{"compound": "amorphous SiO2 with 4.1 OH per nm²", "system": "band of the umbrella of CH3 bonded to O (2 modes per cell) at the reacting site after the step O-H* + O-Hf(OMe)3* → (O)2Hf(OMe)2* + MeOH (earlier: Hf(OMe)4 monomer binds at O-H and loses OMe as MeOH), 1.5 nm² cell", "method": "rev-vdW-DF2", "remark": "such values missed their lab check in r2SCAN+rVV10; one small patch, and a learned potential made the glass; the product may have lower forms", "harmonic freq. (intensity-weighted avg.) [1/cm]": 1426}
{"compound": "bare amorphous Al2O3", "system": "etch step ClF3(g) → ClF2 (on 1 Al and 1 O) + F (on 1 Al) (ClF3 breaking its Cl-F bond), 1.11 nm² cell", "method": "rev-vdW-DF2//r2SCAN+rVV10", "remark": "not checked against measurements; a lower product lies off this path; one patch of a glass that a learned potential made", "E(product) − E(separated reactants) [eV]": -3.39}
{"compound": "ordered In0.25Al0.75As", "space_group": "P-43m", "system": "Si replacing In, ordered alloy", "method": "r2SCAN with HSE06 band edges", "remark": "a charge may not be stable; a further charge may be stable; this method missed its lab check", "most positive thermodynamically stable charge state [e]": 1, "lowest value of q among the stable charge states [e]": -1}
{"compound": "hydroxylated (-111) surface of monoclinic HfO2 with 2.3 terminal and 2.3 bridging OH groups per nm²", "system": "N atom (in C4H13N2OZr; bonded to 2 C and Zr, and to Hf of the surface; one of 2 alike) of the adsorbed product of the step O-Zr(NMe2)3* + H2O → O-Zr(NMe2)2(OH)* + HNMe2 (earlier: Zr(NMe2)4 binds at O-H and loses NMe2 as HNMe2), adsorbate coverage of 0.76 per nm²", "method": "r2SCAN+rVV10", "remark": "the product may have lower forms", "shortest N–C bond length [Å]": 1.47, "length of the longest nitrogen–carbon bond [Å]": 1.48, "N–Zr bond length [Å]": 2.18, "N(adsorbate)-Hf(surface) bond distance [Å]": 2.37, "vertical distance above the highest heavy atom of the adsorbate-free surface [Å]": 0.6}
{"compound": "Si2 Ti1", "space_group": "Cmcm", "system": "vacancy-mediated migration of Li, on the Si site, paired with a V_Si, axes a < c < b", "method": "PBEsol on r2SCAN geometries", "remark": "the same calculation in r2SCAN missed its lab check", "diffusion activation energy at constant vacancy concentration [eV]": 0.81}
{"compound": "amorphous 2:3:1 indium-gallium-zinc oxide", "system": "In atom (bonded to 6 O; 3.36 Å from the defect) at an O vacancy holding one H (charge -1; as H on metal; the missing O was bonded to 1 In, 1 Ga and 2 Zn; nearest metals Zn at 1.8 Å, Zn at 1.9 Å, Ga at 2.1 Å, In at 2.4 Å and In at 3.4 Å)", "method": "HSE06 on r2SCAN geometries", "remark": "such values missed their lab check, which had only other elements; a learned potential made the glass; metals trap two of the electrons, and in HSE06 such forms are almost never as stable as charge +1", "C_Q(¹¹⁵In) [MHz]": 183}
{"compound": "bare bixbyite Y2O3(111)", "system": "reaction YCl3* + DME(g) → YCl3(DME)* (DME = 1,2-dimethoxyethane) at a top Y atom (originally bonded to 5 O), 1.94 nm² cell", "method": "r2SCAN+rVV10", "remark": "not checked against measurements; a state may be metastable", "reaction energy of ligand uptake [eV]": -0.75}
{"compound": "a free-standing (110) film of 6 cation layers cut from rutile (P42/mnm) SnO2", "system": "2×1 cell, bare, doped with 2 In for Sn and 1 O vacancy per 43 Å² cell, dopants in the outermost cation layer", "method": "r2SCAN+rVV10", "remark": "not checked against measurements; the k-mesh can miss a band edge", "dopant-side surface ionization potential [eV]": 6.62, "IE (face away from the dopants) [eV]": 7.45, "electron affinity Eea of the film face nearer the dopant atoms [eV]": 5.60, "surface electron affinity on the side of the slab furthest from the dopant atoms [eV]": 6.43, "calculated energy band gap (counting any surface states) [eV]": 1.02}
{"compound": "a regular Si-Si bond with added N near the interface of SiO2 on Si0.75Ge0.25(001) strained to Si", "system": "1.6 Å into the Si0.75Ge0.25 from interface 1", "method": "HISS", "remark": "one site in one model; a metastable level in HSE06; its rebonding leaves an atom further out short of a bond; the same calculation in HSE06 missed its lab check", "ε(0/-1) − E_VBM, Si0.75Ge0.25 [eV]": 0.69}
{"compound": "the reaction (CH3)3CNH2* → CH3C(CH2)(CH3)NH2* + H* on Ru(0001) precovered with 2.9 PF3 per nm²", "system": "1.02 nm² cell", "method": "harmonic transition-state theory on r2SCAN+rVV10//rev-vdW-DF2", "remark": "the same calculation in rev-vdW-DF2 missed its lab check on clean surfaces' barriers; may be too fast, as any rise to the separated fragments isn't counted", "decadic logarithm of the forward rate coefficient in s⁻¹ at 200 °C": 6.1, "decadic logarithm of the forward rate coefficient in s⁻¹ at 300 °C": 7.2, "decadic logarithm of the forward rate coefficient in s⁻¹ at 400 °C": 7.9}
{"compound": "vitreous Hf2Si2O5N2", "system": "one H2O molecule, at one cell's bottleneck, in a ring of 2 Hf, 4 Si, 1 N and 5 O atoms, centred 1.72 Å from the nearest atom of the undisturbed glass, closest contact H to O 1.38 Å", "method": "transition-state theory on r2SCAN+rVV10", "remark": "not checked against measurements; a learned potential made the glass; for the intact gas, which may also react with the glass; uncertain by an order of magnitude or more; a real film may be far more permeable", "log_10 of the 200 °C dilute-gas permeability through that cell, expressed in mol s⁻¹ m⁻¹ Pa⁻¹": -27.0, "log_10 of the 400 °C dilute-gas permeability through that cell, expressed in mol s⁻¹ m⁻¹ Pa⁻¹": -23.8, "log_10 of the 900 °C dilute-gas permeability through that cell, expressed in mol s⁻¹ m⁻¹ Pa⁻¹": -20.5}
{"compound": "gallium zinc oxide (amorphous, 1 Ga per 5 Zn)", "system": "hydroxyl's O at interstitial H (charge -1; with two electrons trapped on metals)", "method": "HSE06 ΔSCF on r2SCAN geometries", "remark": "a learned potential made the glass; some sites may ionize in a larger cell; most sites include a lasting rearrangement of the glass; most sites are probably less stable than at charge +1", "O 1s binding energy shift scatter (1σ, 30 sites) [eV]": 0.45}
{"compound": "TS1 for hydrolysis of the Si-N bond by water in the silicon nitride cluster SiF3-NHSi(NH2)3, aqueous", "system": "3 further explicit waters, in pure water, associative path; at this point: Si-O forms", "method": "ωB97M-V/SMD//B3LYP-D4", "remark": "the vibrations don't confirm a saddle", "Si–N(leaving group) Wiberg bond index": 0.87, "IAO charge on the central Si atom [e]": 2.07, "IAO-derived partial atomic charge on the N being displaced [e]": -1.23}
{"compound": "the reaction SiH4* → SiH3* + H* on Si-terminated tetragonal MoSi2(112) precovered with 3.6 (Cp) per nm²", "system": "1.65 nm² cell", "method": "harmonic transition-state theory on r2SCAN+rVV10//rev-vdW-DF2", "remark": "the same calculation in rev-vdW-DF2 missed its lab check on clean surfaces' barriers; the barrier may be too high, as the path starts above the reactants' lowest state; the layer rearranges into a higher form than its reference, and a lower one may exist; the search may have missed a lower arrangement of the layer", "decadic logarithm of the forward rate coefficient in s⁻¹ at 200 °C": 0.4, "decadic logarithm of the forward rate coefficient in s⁻¹ at 300 °C": 2.2, "decadic logarithm of the forward rate coefficient in s⁻¹ at 400 °C": 3.5, "decadic logarithm of the reactive sticking coefficient at 300 °C in the absence of blocking by the layer": -10.1}
{"compound": "rhombohedral YOF", "space_group": "R-3m", "system": "interstitial Au", "method": "DD-RSH-CAM", "remark": "a lower state may be missing; the guest may have taken a host atom's site; spin-orbit coupling matters here, and is left out; less sure for a partly filled d or f shell; the host's gap may be too wide; this method missed its lab check", "(-/+) defect level above the top of the valence band [eV]": 5.65, "(-/+) defect level below the bottom of the conduction band [eV]": 2.87}
{"compound": "first transition state of Si-O bond breaking in the wet etching of SiO2 by aqueous HF2⁻ (cluster model Si(OH)2F-OSi(OH)3)", "system": "no further explicit waters, etchant at 1 mol/L, associative path; at this point: Si-F forms", "method": "B3LYP-D4/C-PCM", "r(Si–O_leaving) [Å]": 1.631, "magnitude of the imaginary frequency ν‡ [1/cm]": 165, "interatomic distance r(Si-F) for the developing bond [Å]": 2.155, "angle between the forming bond and the leaving-group bond [°]": 86}
{"compound": "Ga1 N1", "system": "Fe replacing Ga adjacent to a Be interstitial, ground-state configuration in each charge state", "method": "r2SCAN", "remark": "not checked against measurements", "algebraically smallest eigenvalue of Pij, the elastic dipole tensor, in the +1 charge state with EF at the valence-band edge (positive if the crystal expands) [eV]": 7.4, "middle eigenvalue of the elastic dipole tensor, charge state +1, EF at the valence band maximum (positive for lattice expansion) [eV]": 7.4, "largest principal elastic dipole component, q = +1, Fermi level referenced to and set at the VBM (positive sign for lattice dilation) [eV]": 11.5}
{"compound": "Si_1 on Mo(100)", "method": "PBEsol", "adatom–Mo bond length (shortest) at the most stable site [Å]": 2.51, "height h at the preferred adsorption site, above the top atom of the clean surface [Å]": 1.19, "Bader partial charge at the energetically preferred site [e]": -0.47, "adatom local spin magnetic moment, magnitude, by Hirshfeld analysis at the energetically most favorable site [Bohr magnetons]": 0.00}
{"compound": "indium gallium oxide (amorphous, 1 In per 2 Ga)", "system": "O atom (neighbours Ga at 1.89 Å (which has 6 O), In at 2.06 Å (5 O), In at 2.11 Å (5 O)), quenched, defect-free, sample ID 3, 1 eV broadening applied, energy calibrant: measured ZnO peak", "method": "r2SCAN with a full core hole", "remark": "not checked against measurements; a learned potential made the glass", "oxygen K-edge photoabsorption cross section at peak 1 of 3 [Mb]": 0.93, "oxygen K-edge photoabsorption cross section at peak 2 of 3 [Mb]": 0.78, "photoabsorption cross-section σ at the 3rd of 3 O K-edge peaks [Mb]": 0.95}
{"compound": "a-InGaZnO4 surface with an areal OH density of 6.9 × 10¹⁴ cm⁻²", "system": "reaction OH* + EtSH → SEt* + H2O (surface group's replacement), lateral cell size 1.16 nm²", "method": "rev-vdW-DF2//r2SCAN+rVV10", "remark": "not checked against measurements; one patch of a glass that a learned potential made", "energy barrier relative to the adsorbed reactants [eV]": 0.26, "TS energy relative to isolated reactants [eV]": -0.42, "reverse barrier from the adsorbed products [eV]": 0.42}
{"compound": "Si(110), with one H on each top Si atom", "system": "C atom (in C5H3F6O2; bonded to H, O and 2 C) of reacted hexafluoroacetylacetone (enol) (turned into C5H3F6O2 (with H from the slab, on Si)), coverage 0.80 per nm²", "method": "r2SCAN ΔSCF on r2SCAN+rVV10 geometries", "remark": "its lab check passed, but had no case like this; other products may be lower", "C 1s binding energy (referenced to the vacuum level of the adsorbate-free surface, calibrated to one measured line) [eV]": 292.03}
{"compound": "bare MgO(100)", "system": "band of the rock of CH3 bonded to Si (mixed with the antisymmetric Si-C stretch of CH3 bonded to Si; the 3rd highest in wavenumber of 3 such; one mode per cell) at the reacting site after the step SiMe3(NMe2) → SiMe3* + NMe2*, 1.4 nm² cell", "method": "r2SCAN+rVV10", "remark": "such values missed their lab check in r2SCAN+rVV10; the product may have lower forms", "wave number (harmonic) [1/cm]": 692}
{"compound": "gaseous XeF4", "system": "name: xenon tetrafluoride", "method": "binary-encounter-Bethe (BEB) theory on G0W0 levels//ωB97X-D3(BJ)", "remark": "not checked against measurements", "electron kinetic energy at the ionisation cross-section peak (E_peak) [eV]": 107}
{"compound": "4H-SiC", "system": "Al replacing Si adjacent to F replacing C, 4H polytype, charge +1, spin 1/2, on the hexagonal site of Si and the quasi-cubic site of C, about Cs symmetry, nucleus: F with 1 Si at 1.77 Å and 1 Al at 1.95 Å, part of the defect, 2.48 Å from the atom with the most spin", "method": "HSE06", "remark": "this charge is never the stable one; in a test radical the isotropic part was over 25% off the all-electron value", "isotropic part of the fluorine-19 hyperfine coupling [MHz]": 1688, "¹⁹F axial hyperfine parameter (A∥ − a_iso)/2 [MHz]": 66.4}